Calculated properties

According to SevenNet-l3i5 (machine-learned potential), the titanium ruthenium boride Ti$_2$RuB$_2$ in P4/mbm has a ΔH$_f$ of -0.8 eV/atom.

According to N12, the (100) facet of scandium zirconium titanium phosphide ScZrTi$_2$P$_2$ in I4mm (d$_{slab}$ = 5.5 Å) has an E$_{vac}$ − E$_F$ of 3.3 eV.

At the r2SCAN meta-GGA level, H substituting for O (next to 2 Nb and 1 V) in VNbO4 in P-421m (6.25% H) shows a DOS near E$_F$ (about ±0.4 eV) of 0.214 states/eV per atom, a degree of spin polarisation around E$_F$ of 96.67 %, a net μ$_{spin}$ per cell of 9 μB and a largest atomic spin magnetic moment of 2.015 μB.

According to r2SCAN meta-GGA, a Fe atom occupying a Ru lattice site in La-Ru compound La$_3$Ru in Pnma (on 1 of 8 sublattice sites) has a DOS near E$_F$ (about ±0.4 eV) of 1.050 states/eV per atom.

According to DFT-LDA, a (100)-oriented film of CuAsSe$_2$ (thickness ≈ 8 Å, indices referred to the ordered cell, Bi substituted for the outermost As) has an electron affinity χ of 4.3 eV.

At the r²SCAN+D3(BJ) level, an ultrathin sheet of molybdenum rhenium sulfide MoReS$_4$ in Pm (2 layers thick) shows an IP of 4.9 eV.

In the lab, undoped BaGe2 (orthorhombic, Pnma) shows a band gap of 1.0 eV. At the r²SCAN+D3(BJ) level, a Sr atom occupying a Ba lattice site (9-fold site) in BaSi2-type BaGe$_2$ (on 1 of 16 sublattice sites) shows a calculated widest gap in the density of states around E$_F$ of 0.750 eV and a calculated E$_{gap}$ (HOMO-LUMO) of 0.750 eV.

According to HSE06 hybrid DFT, the Hf-Cr-Fe-Al compound HfCrFeAl in F$\bar{4}$3m (remark: doubtful) has a largest atomic spin magnetic moment of 3.599 μB.

At the DFT (PBEsol) level, the (0001) facet of Ba-Sr-Pt compound Ba$_3$SrPt$_3$ in R$\bar{3}$ (d$_{slab}$ = 12.0 Å) shows a calculated energy gap of 0.0 eV.

According to DFT-LDA, a neutral vanadium antisite on the Pd site in titanium vanadium palladium silicide Ti$_3$VPdSi$_3$ in Pm (supercell size: 32 atoms, reference: pure elements) (remark: doubtful: it includes the strain energy of another functional's geometry) has a formation energy of 0.4 eV.

According to HSE06 hybrid DFT, Li4Cd2Si2SeS5Te2 in P1 has a calculated energy gap of 2.7 eV.

According to HSE06 hybrid DFT, a Sb atom occupying a Nb lattice site (site 2 of 2) in tantalum niobium molybdenum sulfide TaNb$_2$MoS$_8$ in P1 (on 1 of 4 sublattice sites) has a DOS near E$_F$ (about ±0.4 eV) of 0.389 states/eV per atom.

According to r²SCAN+SOC, a neutral W-on-Ta antisite (site 4 of 5) in Ta14WMo in P4/mmm (32-atom cell) has a DOS near E$_F$ (about ±0.4 eV) of 1.158 states/eV per atom.

At the PET-MAD-S 1.6 (machine-learned potential) level, Ti2NbCN2 in I4/mmm shows a ΔH$_f$ of -1.5 eV/atom.

According to DFT (PBEsol), an Os atom occupying a Fe lattice site in barium ruthenium iron oxide Ba$_2$RuFeO$_6$ in Fm$\bar{3}$m (on 1 of 4 sublattice sites) (remark: not the ground state) has a length of lattice vector a of 7.943 angstrom, an average of the 6 shortest interatomic distances from the doping site of 1.962 angstrom and a relative change in volume per atom of 0.178 %.

At the HSE06 hybrid DFT level, the (110) surface of TiRhCoZn in F-43m (8.3 Å film) shows a DOS near E$_F$ (about ±0.2 eV) of 0.395 states/eV per atom.

According to optPBE-vdW, the lithium ruthenium oxide LiRuO$_3$ in R$\bar{3}$c (remark: doubtful: it includes the strain energy of another functional's geometry) has a ΔH$_f$ of -1.5 eV/atom.

According to r2SCAN meta-GGA, the (100) facet of Ba-Pd-Ag compound BaPd$_2$Ag$_4$ in I4/mmm (d$_{slab}$ = 7.0 Å) has a surface energy per unit area of 0.8 J/m².

At the PBEsol+D3 level, a (001)-oriented film of cesium silver chloride CsAgCl$_2$ (~11 Å thick, outermost Ag replaced by Na) shows an IP of 5.1 eV.

According to DFT (PBEsol), a Ga atom occupying a Zn lattice site in Hf-Pd-Zn compound HfPd$_9$Zn$_2$ in P4/mmm (on 1 of 4 sublattice sites) has a DOS near E$_F$ (about ±0.4 eV) of 0.747 states/eV per atom.

At the HSE06 hybrid DFT level, an ultrathin sheet of GeO in Imm2 (2 layers thick) shows a calculated energy gap of 3.4 eV.

At the PET-OMat-S (machine-learned potential) level, the Mg-La-Ce-Sn compound MgLa$_3$Ce$_3$Sn in P$\bar{4}$m2 shows a G$_{VRH}$ of 18.79 GPa, a VRH Young's modulus of 47.33 GPa, an ω$_{max}$(Γ) of the simulation cell of 197.6 cm-1, a Poisson's ratio (Voigt–Reuss–Hill average) of 0.260, a longitudinal sound speed in the polycrystalline material of 2.945 km/s and a S-wave velocity of the polycrystalline material of 1.678 km/s.

At the DFT (PBEsol) level, a neutral C vacancy (site 1 of 2) in Zr6AlC4 in P21/m (44-atom cell, from the pure elements) shows a formation energy of 2.3 eV.

According to DFT (PBEsol), a Cd atom occupying a Ca lattice site in strontium calcium silicide SrCaSi$_4$ in P$\bar{3}$m1 (on 1 of 4 sublattice sites) (remark: doubtful) has a substitution energy of 2.4 eV.